Simulation summary

At the r2SCAN-D4//ωB97X-D3(BJ) level, the gas-phase dissociation TiCl3(OiPr) → TiCl2(OiPr) + Cl (remark: not checked against measurements) shows a BDE(0 K) of 4.31 eV. At the ωB97M-V without VV10//ωB97X-D3(BJ) level, gaseous PdF4 (name: palladium tetrafluoride) (remark: not checked against measurements) shows a static isotropic electronic polarizability α_iso of 7.88 Å³. At the RPBE//rev-vdW-DF2 level, the surface reaction Hf(NH)Cl3_ads → HfCl3_ads + NH_ads at the Hf/N-terminated (100) surface of HfN (remark: this method puts whole depositions too far uphill; the program warned about an electronic state) shows a ΔE of reaction with adsorbates at infinite separation of 2.02 eV. According to rev-vdW-DF2, a C2H5 adsorbate layer on the Al-terminated (110) surface of γ-TiAl (slab cell with a surface area of 1.37 nm²) (remark: not checked against measurements; the surface itself rearranges) has an adsorbate formation energy averaged over the layer, 2.2 nm⁻², with chemical potentials set by CH4(g) and H2(g) of 1.18 eV, an adsorbate formation energy averaged over the layer, 2.9 nm⁻², with chemical potentials set by CH4(g) and H2(g) of 1.16 eV, an adsorbate formation energy averaged over the layer, 3.7 nm⁻², with chemical potentials set by CH4(g) and H2(g) of 1.15 eV, an adsorbate formation energy averaged over the layer, 4.4 nm⁻², with chemical potentials set by CH4(g) and H2(g) of 1.16 eV, an adsorbate formation energy averaged over the layer, 5.1 nm⁻², with chemical potentials set by CH4(g) and H2(g) of 1.17 eV and an adsorbate formation energy averaged over the layer, 5.8 nm⁻², with chemical potentials set by CH4(g) and H2(g) of 1.20 eV. At the scalar-relativistic r2SCAN level, an isolated system of one neutral arsenic atom and one neutral barium atom (spin treatment: unrestricted, state: lowest found) shows an expectation value of S² at a separation of 1.3 Å of 0.75, an expectation value of S² at a separation of 1.4 Å of 0.75, an expectation value of S² at a separation of 1.5 Å of 0.75, an expectation value of S² at a separation of 1.6 Å of 0.75, an expectation value of S² at a separation of 1.8 Å of 0.75 and an expectation value of S² at a separation of 2 Å of 0.76. At the HSE06-D3(BJ)//r2SCAN+rVV10 level, the reaction Cl* + H* → HCl(g) (recombinative desorption) at an adatom and the nearest rest atom (Ge-Cl and Ge-H) on Ge(111)-2×2 with adatoms, otherwise clean (in-plane supercell area 1.66 nm²) (remark: not checked against measurements) shows a ΔE to the non-interacting products (reaction energy) of 1.50 eV, a surface reaction energy excluding product desorption of 1.15 eV and a desorption energy of the gaseous product of 0.35 eV. According to r2SCAN+rVV10 with HSE06 band edges, interstitial O in zinc-blende InP (F-43m) (with the pure elements as reservoirs) (remark: a lower state may be missing; not checked against measurements) has a formation energy for EF in the middle of the band gap of -1.28 eV and a favored charge state for the Fermi level at the gap center of 0.00 e. According to HSE06, a near-interface Si dangling bond with three Si back-bonds at SiO2/Si(001) (d_int = 0.8 Å (in Si, from interface #2)) (remark: one site in one model; this method failed its lab check) has an Et − Ev (0/-1), Si of 0.82 eV, an Ec − E(0/-1), Si of 0.30 eV, a (0/-1) charge transition level above the a-SiO2 VBM of 4.68 eV and a depth of the (0/-1) defect level below the conduction band edge of amorphous SiO2 of 2.79 eV. According to r2SCAN, a Zn atom (neighbours O at 1.90, 1.97 and 2.03 Å; H at 1.78 Å; nearest metal Zn at 3.01 Å; 1.78 Å from the defect) at an O vacancy holding two H (charge +2; as one H on metal and a hydroxyl; the missing O was bonded to 3 In and 1 Zn; nearest metals In at 1.8 Å, Zn at 2.0 Å, In at 2.4 Å, In at 2.6 Å and Ga at 3.5 Å) in amorphous InGaZnO4 (a-InGaZnO4) (remark: not checked against measurements; a learned potential made the glass; includes a lasting rearrangement of the glass; without the cell's charged background, about 0.2 eV higher per unit of positive charge; with the core hole its sign may differ) has an initial-state Zn 1s core-level binding energy shift relative to the Zn average in the defect-free film of 1.47 eV and a Zn 1s binding energy shift in the initial-state approximation, relative to the same atom without the defect of 1.01 eV. According to r2SCAN+rVV10, a vacuum-separated ZrO2 (111) slab containing 4 cation planes and constructed from the cubic structure (space group Fm-3m) (bare slab, symmetry preserved) (remark: not checked against measurements; keeps its phase only while its symmetry is held) has a bond length averaged over cation layer 1 as counted from each of the two surfaces of 2.198 Å and a bond length averaged over cation layer 2 as counted from each of the two surfaces of 2.196 Å. At the rev-vdW-DF2 level, the band of the Si-H stretch of SiH bonded to two Ge and Si (mixed with the Si-H stretch of SiH bonded to three Ge; 2 modes per cell) at the reacting site before the step Si-H* + Hf(NMe2)4 → Si-Hf(NMe2)3* + HNMe2 on H-passivated Si0.5Ge0.5(100)-2×1 surface with one H atom per dimer atom (1.2 nm² per periodic cell) (remark: one random arrangement of the alloy) shows an average length of the stretching bonds of 1.505 Å. At the ωB97M-V/SMD//B3LYP-D4 level, the aqueous cleavage of the Si-F bond of Si(OSiH3)(OH)2-F (a cluster model of fluorinated SiO2) by acid hydrolysis with H3O⁺ (3 extra explicit H2O, [etchant] = 1 M, associative pathway) (remark: this method missed its lab check; the change with temperature is unreliable; probably too high, as the hydronium must stay beside the bond) shows a largest free energy barrier at 80 °C measured from the reactants or any preceding minimum of 113.2 kJ/mol, a log10 of the reaction rate per bond in 1/s from the Eyring equation at 80 °C with 1 M etchant of -3.9, a largest free energy barrier at 160 °C measured from the reactants or any preceding minimum of 130.3 kJ/mol and a log10 of the reaction rate per bond in 1/s from the Eyring equation at 160 °C with 1 M etchant of -2.8. At the scalar-relativistic LDA level, an isolated system of one neutral osmium atom and one neutral lead atom (ΔE = E_pair − ΣE_atom, lowest electronic state identified) (remark: not checked against measurements) shows a pair interaction energy at an interatomic distance of 0.45 Å of 8123.0 eV, a pair interaction energy at an interatomic distance of 0.5 Å of 5632.0 eV, a pair interaction energy at an interatomic distance of 0.6 Å of 2922.7 eV, a pair interaction energy at an interatomic distance of 0.7 Å of 1633.1 eV, a pair interaction energy at an interatomic distance of 0.8 Å of 952.6 eV and a pair interaction energy at an interatomic distance of 0.9 Å of 575.0 eV. According to ωB97X-D3(BJ), the bimolecular gas-phase addition step H2 + WOF4 → WH(OH)F4 has a Hirshfeld charge of the tungsten atom in the product of 0.87 e. According to PBEsol, S substituting for Rh at the Σ3 (111)[1-10] symmetric tilt grain boundary in CsCl-type RhAl (one solute atom per 0.61 nm²) (remark: not checked against measurements; a lower, rearranged form isn't counted; the fracture surfaces are metastable) has a Rice-Wang strengthening energy per solute atom (positive = strengthening, negative = embrittling), solute in its most stable site on either fracture surface of -2.61 eV. According to HSE06 on r2SCAN geometries, an O atom (neighbours Ga at 1.94 Å (which has 5 O), Ga at 2.00 Å (4 O), Zn at 2.02 Å (5 O), Zn at 2.06 Å (5 O); 2.85 Å from the defect) at an O vacancy (charge +1; the missing O was bonded to 3 Ga; nearest metals Ga at 1.8 Å, Ga at 2.0 Å, Ga at 2.2 Å, Ga at 3.1 Å and Zn at 3.1 Å) in amorphous oxide with a metal composition of In:Ga:Zn = 1:4:1 (remark: not checked against measurements; a learned potential made the glass; it may ionize in a larger cell; this form is never the stable one in HSE06) has an isotropic ¹⁷O hyperfine constant a_iso of -117 MHz, a ¹⁷O hyperfine tensor eigenvalue closest to zero of -108 MHz, an intermediate-magnitude principal value of the ¹⁷O hyperfine tensor of -109 MHz and a principal ¹⁷O HFCC (largest in magnitude) of -133 MHz.